[AsO2(HO2)2]⁻(aq), distorted tetrahedral, singlet, ligand bound by 2 O, protonated at O ×2; ligand, in any protonation state: peroxide / ωB97M-V/SMD//B3LYP-D4 with no outer waters / Wiberg bond index (WBI) for As–O(ligand): 0.62 / Wiberg bond index between arsenic and the oxo oxygen: 1.16
[AsO2(HO2)(OH)]⁻(aq), tetrahedral, singlet, ligand bound by 1 O, protonated at O; ligand, in any protonation state: peroxide / ωB97M-V/SMD//B3LYP-D4 with no outer waters / Wiberg bond index (WBI) for As–O(ligand): 0.60 / minimum As=O Wiberg bond order: 1.13 / highest As–oxo Wiberg bond order: 1.14 / WBO(As–OH): 0.70